Simulation summary

Compound & Symmetry & System & Theory & Remark & Result \\
\hline
SrTi$_2$B$_2$O$_7$ & No. 155 & uniaxial strain ∥ [11-20]: -1.5% & PBEsol & doubtful: the gap is so narrow that the bands may be crossed or inverted & calculated band gap 0.10 eV \\
Sc$_3$GaAl$_2$N$_6$ & No. 38 & -1.2% equibiaxial strain in (100) & r2SCAN & - & calculated smallest direct gap 2.309 eV \\
Al$_3$P$_2$As & No. 44 & - & PBE & - & bulk modulus 77 GPa \\
Mg$_8$S$_4$Se$_3$Te & No. 156 & - & PBE & - & mean electron mass 0.23 m_e \\
Pb$_2$B$_2$O$_5$ & No. 2 & - & MACE-MPA-0 (machine-learned potential) & - & volume 15.2 Å³/atom \\
TaNbO2S2 & Cm & +0.8% biaxial strain in the (100) plane & PBE+D3(BJ) & - & density of states within about 0.2 eV of the Fermi level 0.428 states/eV per atom; energy relative to the unstrained cell 2.154 meV/atom; mean in-plane stress, positive in tension 2.858 GPa \\
BiSb$_3$Te$_6$ & - & two-dimensional structure & PBE & - & calculated band gap 0.72 eV \\
InSb3Te6 & - & sheet, on the lattice of BiSb3Te6 & PBE & doubtful & electron affinity 4.83 eV \\
YFeNi4Se8 & F-43m & - & PBE & - & lattice constant a 10.51 Å; density 5.782 g/cm³; mean distance to the nearest neighbour 2.471 Å; shortest distance from Fe to its first shell of neighbours 2.465 Å; longest distance from Fe to its first shell of neighbours 2.465 Å \\
Al$_2$B$_3$N$_5$ & No. 160 & - & PBE & - & hole mass (harmonic mean over directions) 1.096 m_e \\
In3AlO6 & R3 & - & PBE+D2 & - & calculated band gap 1.83 eV \\
NbCrN$_2$ & No. 123 & uniaxial strain ∥ [100]: +1.5% & PBEsol & - & volume 9.7 Å³/atom \\
W$_2$MoTiSi$_5$ & No. 8 & - & r2SCAN & doubtful: the average over energy may be far from the value at the Fermi level itself, and can even change the other way & density of states within about 0.2 eV of the Fermi level 0.135 states/eV per atom \\
ZrVTa$_2$Ti$_2$C$_6$ & No. 156 & -2% equibiaxial strain in (0001) & PET-OMAD-S (machine-learned potential) & - & volume 10.2 Å³/atom \\
Y$_2$GeSiO$_7$ & No. 6 & -1% equibiaxial strain in (001) & PBE & - & volume 13.5 Å³/atom \\
LiLaMo2O8 & I-4 & at 4 GPa & PBEsol & doubtful & mean electron mass 4.49 m_e \\